Computed values

- TiCaO3 (space group R-3c, rhombohedral), wavelength: 193: HSE06 with independent particles, at long wavelengths static refractive index (HSE06, independent-particle approximation) 2.15, Δn(ω→0) (IPA on HSE06 bands) 0.021; vs lab value: TiCaO3 (perovskite, Pnma): refractive index 2.38 (at 589 nm, single value); TiCaO3 (perovskite, orthorhombic, Pnma): size of the birefringence 0.002 (single crystal, at 589 nm)
- Fe2CoAs2P4 (space group P-1), wavelength: 248: HSE06 with independent particles, at long wavelengths static refractive index (HSE06, independent-particle approximation) 3.90, Δn(ω→0) (IPA on HSE06 bands) 0.028
- GaIrSi6 (space group R-3, rhombohedral), wavelength: 193: HSE06 with independent particles, at long wavelengths static refractive index (HSE06, independent-particle approximation) 4.39, Δn(ω→0) (IPA on HSE06 bands) 0.152
- TiHfPb4O8 (space group P-4b2, tetragonal), wavelength: 589: HSE06 with independent particles, at long wavelengths static refractive index (HSE06, independent-particle approximation) 2.18, Δn(ω→0) (IPA on HSE06 bands) 0.015
- BeCu2Ge2Si3As8 (space group P-4, tetragonal), wavelength: 193: HSE06 with independent particles, at long wavelengths static refractive index (HSE06, independent-particle approximation) 3.48, Δn(ω→0) (IPA on HSE06 bands) 0.076
- alpha-FeF3, wavelength: 193: HSE06 with independent particles, at long wavelengths static refractive index (HSE06, independent-particle approximation) 1.55, Δn(ω→0) (IPA on HSE06 bands) 0.005; vs lab value: refractive index 1.54 (rhombohedral, single crystal, at 525 nm)
- GaP, wavelength: 689: HSE06 with independent particles, at long wavelengths static refractive index (HSE06, independent-particle approximation) 2.87, Δn(ω→0) (IPA on HSE06 bands) 0.000; vs lab value: refractive index 3.37 (sphalerite)
- ZnAlSbTe (space group R3m), wavelength: 248: HSE06 with independent particles, at long wavelengths static refractive index (HSE06, independent-particle approximation) 2.86, Δn(ω→0) (IPA on HSE06 bands) 0.020
- SnSe (space group P63mc), wavelength: 248: HSE06 with independent particles, at long wavelengths static refractive index (HSE06, independent-particle approximation) 2.44, Δn(ω→0) (IPA on HSE06 bands) 0.378; vs lab value: SnSe (Pnma): refractive index 3.595 (extrapolated to infinite wavelength)
- ZnS (space group P63/mmc), wavelength: 193: HSE06 with independent particles, at long wavelengths static refractive index (HSE06, independent-particle approximation) 2.28, Δn(ω→0) (IPA on HSE06 bands) 0.023; vs lab value: ZnS (phase not stated): refractive index 2.4 (approximate); ZnS (wurtzite, P63mc): size of the birefringence 0.004 (single crystal, at 1400 nm)
- LaLi3At6 (space group C2/m, monoclinic), wavelength: 193: HSE06 with independent particles, at long wavelengths static refractive index (HSE06, independent-particle approximation) 2.18, Δn(ω→0) (IPA on HSE06 bands) 0.021
- Sr2Ba2AsPH2 (space group P21, monoclinic), wavelength: 1550: HSE06 with independent particles, at long wavelengths static refractive index (HSE06, independent-particle approximation) 2.48, Δn(ω→0) (IPA on HSE06 bands) 0.069
- Be4Si11H21 (space group P-1, triclinic), wavelength: 589: HSE06 with independent particles, at long wavelengths static refractive index (HSE06, independent-particle approximation) 1.93, Δn(ω→0) (IPA on HSE06 bands) 0.390
- CsCl2F (space group Pnma, orthorhombic), wavelength: 193: HSE06 with independent particles, at long wavelengths static refractive index (HSE06, independent-particle approximation) 1.72, Δn(ω→0) (IPA on HSE06 bands) 0.398
- Bi3NbO7 (space group C2221), wavelength: 193: HSE06 with independent particles, at long wavelengths static refractive index (HSE06, independent-particle approximation) 2.36, Δn(ω→0) (IPA on HSE06 bands) 0.040
- ZrBaTe3 (space group Pnma, orthorhombic), wavelength: 248: HSE06 with independent particles, at long wavelengths static refractive index (HSE06, independent-particle approximation) 3.49, Δn(ω→0) (IPA on HSE06 bands) 0.843
- ScSbO4 (space group Cmmm, orthorhombic), wavelength: 589: HSE06 with independent particles, at long wavelengths static refractive index (HSE06, independent-particle approximation) 1.91, Δn(ω→0) (IPA on HSE06 bands) 0.134
- Mo3Sb4AsTe2 (space group I4/mmm, tetragonal), wavelength: 2000: HSE06 with independent particles, at long wavelengths static refractive index (HSE06, independent-particle approximation) 4.37, Δn(ω→0) (IPA on HSE06 bands) 0.015
- Pt2La2O7 (space group Fd-3m, cubic), wavelength: 193: HSE06 with independent particles, at long wavelengths static refractive index (HSE06, independent-particle approximation) 2.35, Δn(ω→0) (IPA on HSE06 bands) 0.000
- NbScO4 (space group Pnc2, orthorhombic), wavelength: 193: HSE06 with independent particles, at long wavelengths static refractive index (HSE06, independent-particle approximation) 2.10, Δn(ω→0) (IPA on HSE06 bands) 0.123
- BiTeF (space group P4/nmm, tetragonal), wavelength: 193: HSE06 with independent particles, at long wavelengths static refractive index (HSE06, independent-particle approximation) 4.71, Δn(ω→0) (IPA on HSE06 bands) 1.997
- HfPbS3 (space group Cmcm, orthorhombic), wavelength: 589: HSE06 with independent particles, at long wavelengths static refractive index (HSE06, independent-particle approximation) 2.92, Δn(ω→0) (IPA on HSE06 bands) 0.094
- MoO3 (space group Pbcm), wavelength: 193: HSE06 with independent particles, at long wavelengths static refractive index (HSE06, independent-particle approximation) 2.28, Δn(ω→0) (IPA on HSE06 bands) 0.212; vs lab value: MoO3 (Pnma): refractive index 2.3
- 2H-SnS2 (space group P-3m1), wavelength: 662: HSE06 with independent particles, at long wavelengths static refractive index (HSE06, independent-particle approximation) 2.63, Δn(ω→0) (IPA on HSE06 bands) 0.087; vs lab value: refractive index 2.16 (along c), size of the birefringence 0.69 (CdI2 type, single crystal, at 690 nm)